Calculated properties

## ordered Sr$_{0.25}$Ca$_{0.75}$Se (P4/mmm)
r²SCAN+rVV10 results
hole mass (in the ab plane): 0.74 m_e
hole mass (along c): 0.83 m_e

## Na$_{5}$AuO$_{2}$(CO$_{3}$) (Pmm2)
r²SCAN results
hole mass (along a): 5.1 m_e
hole mass (along b): 32 m_e

## Ni(NO$_{3}$)$_{2}$·4H$_{2}$O (P$\bar{1}$)
r²SCAN+U+rVV10 results
hole mass (at 14° from b): 1.9 m_e
hole mass (at 16° from the normal to the bc plane): 8.6 m_e

## Pr$_{5}$C$_{2}$Cl$_{9}$ (P$\bar{1}$)
r²SCAN results
hole mass (at 6° from c): 2.9 m_e
hole mass (at 6° from the normal to the bc plane): 22 m_e
hole mass (at 11° from b): 38 m_e

## LaCeBeN$_{3}$ (P2$_{1}$/m)
r²SCAN results
hole mass (at 5° from a): 0.73 m_e
hole mass (at 5° from the normal to the ab plane): 2.1 m_e
hole mass (along b): 2.5 m_e

## TlMnVF$_{6}$ (C2)
r²SCAN+U results
hole mass (along [10−1]): 8.6 m_e
hole mass (along b): 15 m_e

## KGaSiO$_{4}$ (P31c)
r²SCAN results
hole mass (in the ab plane): 7.8 m_e
hole mass (along c): 1.8 m_e

## WMoO6 (R3m)
r²SCAN results
hole mass (in the ab plane): 1.9 m_e
hole mass (along c): 2.1 m_e

## ScSeAt (Pmmn)
r²SCAN+rVV10 results
hole mass (along a): 0.17 m_e
hole mass (along b): 0.75 m_e
hole mass (along c): 1.0 m_e

## TlAgTe3 (C2/c)
r²SCAN+rVV10 results
hole mass (at 8° from [101]): 0.19 m_e
hole mass (along b): 0.60 m_e
hole mass (at 15° from [10−1]): 0.82 m_e

## Na$_{2}$PbVBr$_{6}$ (R3)
r²SCAN+U+rVV10 results
hole mass (in the ab plane): 7.4 m_e
hole mass (along c): 5.6 m_e

## K4BiIn3O8 (R-3m)
r²SCAN results
hole mass (in the ab plane): 1.6 m_e
hole mass (along c): 6.4 m_e